compound & space group & system & theory & remark & result \\
\hline
Cu$_{2}$SnTe$_{3}$ & Imm2 & (001)-plane biaxial strain: +0.8% & HSE12s & - & energy relative to the unstrained cell 0.704 meV/atom; mean in-plane stress, positive in tension 0.482 GPa \\
BaSi$_{2}$ & P6/mmm & (11$\bar{2}$0)-plane biaxial strain: -3% & hybrid DFT (HSE06) & doubtful & energy relative to the unstrained cell 11.05 meV/atom \\
Rb$_{2}$K$_{2}$BeAsP & R3m & ε_[11$\bar{2}$0] = -3%, uniaxial & DFT (r2SCAN) & - & energy relative to the unstrained cell 2.492 meV/atom; uniaxial stress, positive in tension -0.753 GPa \\
CdZn$_{3}$S$_{3}$Te & Cm & ε_[100] = -1.5%, uniaxial & PET-OMAD-S (machine-learned potential) & - & energy relative to the unstrained cell 1.206 meV/atom; uniaxial stress, positive in tension -1.089 GPa \\
CaScCu$_{2}$Pb$_{2}$ & P$\bar{3}$m1 & (0001)-plane biaxial strain: +1% & DFT (LDA) & doubtful & energy relative to the unstrained cell 1.591 meV/atom \\
In$_{5}$GaP$_{5}$As & P3m1 & (11$\bar{2}$0)-plane biaxial strain: -1% & DFT (r2SCAN) & - & energy relative to the unstrained cell 2.183 meV/atom; mean in-plane stress, positive in tension -1.394 GPa \\
Al7P2As3Sb2 & R3m & -1.5% biaxial strain in the (10-10) plane & DFT (r2SCAN) & - & energy relative to the unstrained cell 5.103 meV/atom; mean in-plane stress, positive in tension -2.312 GPa \\
brookite TiO2 & Pbca & +0.8% uniaxial strain along [001] & DFT (r2SCAN) & - & energy relative to the unstrained cell 0.432 meV/atom; uniaxial stress, positive in tension 1.740 GPa \\
YCoAl$_{2}$ & Cmcm & ε_[100] = +1.5%, uniaxial & PET-OMat-S (machine-learned potential) & - & energy relative to the unstrained cell 0.957 meV/atom; uniaxial stress, positive in tension 1.183 GPa \\
K2PtSe2 & Immm & +2.25% shear strain between [100] and [010] & DFT (r2SCAN) & - & energy relative to the unstrained cell 0.865 meV/atom; shear stress 0.455 GPa \\
chalcopyrite BeGeN$_{2}$ & - & (001)-plane biaxial strain: +1.6% & TM & - & energy relative to the unstrained cell 4.111 meV/atom; mean in-plane stress, positive in tension 4.705 GPa \\
Cs2AuCl & Cmcm & +2.4% biaxial strain in the (001) plane, other dimensions held & PET-OMat-S+D3(BJ) (machine-learned potential) & - & energy relative to the unstrained cell 4.103 meV/atom; mean in-plane stress, positive in tension 0.624 GPa \\
Mg$_{2}$Zn$_{3}$STe$_{4}$ & R3m & (11$\bar{2}$0)-plane biaxial strain: +1.5% & DFT (PBEsol) & - & energy relative to the unstrained cell 3.353 meV/atom; mean in-plane stress, positive in tension 1.280 GPa \\
YAlO$_{3}$ & Pnma & ε_[100] = +2.4%, uniaxial & r2SCAN+D3(BJ) & - & energy relative to the unstrained cell 4.378 meV/atom; uniaxial stress, positive in tension 5.760 GPa \\
Ga$_{2}$AlN$_{2}$P & Imm2 & ε$_{biax}$ = +1.5% in the (100) plane, all other strains zero & WC & - & energy relative to the unstrained cell 6.631 meV/atom; mean in-plane stress, positive in tension 5.102 GPa \\
HgTe & F$\bar{4}$3m & (001)-plane biaxial strain: -1.2% & LAK & - & energy relative to the unstrained cell 0.913 meV/atom; mean in-plane stress, positive in tension -0.427 GPa \\
NiAs-type MgSe & - & ε$_{biax}$ = +1.5% in the (0001) plane, all other strains zero & MS0 & - & energy relative to the unstrained cell 4.473 meV/atom; mean in-plane stress, positive in tension 2.365 GPa \\
TiPt$_{2}$S$_{3}$Se$_{3}$ & P3m1 & (0001)-plane biaxial strain: -1.5% & optB88-vdW & - & energy relative to the unstrained cell 4.588 meV/atom; mean in-plane stress, positive in tension -2.321 GPa \\
M-type LuTaO$_{4}$ & C2/c & ε_[001] = -1.5%, uniaxial & DFT (r2SCAN) & - & energy relative to the unstrained cell 2.468 meV/atom; uniaxial stress, positive in tension -4.452 GPa \\
L10 CoPt & P4/mmm & ε_[001] = -2%, uniaxial & MEAM (force field) & - & energy relative to the unstrained cell 2.459 meV/atom; uniaxial stress, positive in tension -2.878 GPa \\
Al$_{3}$P$_{2}$As & I$\bar{4}$m2 & (001)-plane biaxial strain: +1% & DFT (PBEsol) & - & energy relative to the unstrained cell 1.515 meV/atom; mean in-plane stress, positive in tension 1.156 GPa \\
Li$_{3}$Cl$_{2}$At & Imm2 & (001)-plane biaxial strain: -1.2% & DFT (r2SCAN) & - & energy relative to the unstrained cell 0.358 meV/atom; mean in-plane stress, positive in tension -0.202 GPa \\
BaCa$_{4}$Te$_{5}$ & C2/m & (001)-plane biaxial strain: -3% & MACE-MPA-0 (machine-learned potential) & - & energy relative to the unstrained cell 14.87 meV/atom; mean in-plane stress, positive in tension -2.341 GPa \\
MgPb$_{3}$SnS$_{5}$ & R3m & ε_[0001] = -1.2%, uniaxial & PET-OMAD-S (machine-learned potential) & - & energy relative to the unstrained cell 0.585 meV/atom; uniaxial stress, positive in tension -0.638 GPa \\
KSrCO$_{3}$F & P$\bar{6}$m2 & (0001)-plane biaxial strain: -2% & AM05 & - & energy relative to the unstrained cell 5.434 meV/atom; mean in-plane stress, positive in tension -2.483 GPa \\
Cu2ScAlSe4 & I-42m & +1% biaxial strain in the (001) plane & DFT (r2SCAN) & - & energy relative to the unstrained cell 1.019 meV/atom; mean in-plane stress, positive in tension 0.713 GPa \\
Zn$_{2}$SSe & I$\bar{4}$2d & (110)-plane biaxial strain: -1% & DFT (r2SCAN) & - & energy relative to the unstrained cell 1.788 meV/atom; mean in-plane stress, positive in tension -1.368 GPa \\
InPO$_{4}$ & Cmmm & [010], [100] shear strain component = +3.6% & SevenNet-l3i5 (machine-learned potential) & - & energy relative to the unstrained cell 1.863 meV/atom; shear stress 1.627 GPa \\
LiO & P$\bar{6}$2m & ε_[1$\bar{1}$00] = +2%, uniaxial & optB88-vdW & - & energy relative to the unstrained cell 1.541 meV/atom; uniaxial stress, positive in tension 2.844 GPa \\
In$_{2}$Te & C2/m & (001)-plane biaxial strain: -4.5% & SOGGA & doubtful & energy relative to the unstrained cell 13.04 meV/atom \\
Cd$_{2}$Zn$_{3}$S$_{2}$Se$_{3}$ & Imm2 & ε_[010] = -0.75%, uniaxial & MACE-MPA-0 (machine-learned potential) & - & energy relative to the unstrained cell 0.253 meV/atom; uniaxial stress, positive in tension -0.441 GPa \\
Al$_{2}$TeSe$_{4}$ & I4/m & ε_[110] = -2%, uniaxial & PBEsol+D3(BJ) & - & energy relative to the unstrained cell 1.805 meV/atom; uniaxial stress, positive in tension -1.224 GPa \\